Simulation summary

PET-OMat-S (machine-learned potential) gives NbW intermetallic [No. 65] a lowest optical phonon frequency at Γ (imaginary shown as negative) of 152.1 cm^-1. GGA-PBEsol predicts that InGaAl2O6 (indium gallium aluminum oxide) [No. 146] has a lowest optical phonon frequency at Γ (imaginary shown as negative) of 160.0 cm^-1, a mean high-frequency relative permittivity of 3.994, a n_avg (long-wavelength limit, mean over directions) of 1.998 and a Δn (ne − no) of -0.048. vdW-DF-cx predicts that fluorite-type PtGa2 (+1.6% biaxial strain parallel to (001)) has a lowest optical phonon frequency at Γ (imaginary shown as negative) of 160.5 cm^-1. GFN1-xTB (tight binding) gives boron nitride [No. 194] (-1% biaxial strain parallel to (0001)) a lowest optical phonon frequency at Γ (imaginary shown as negative) of 16.62 cm^-1.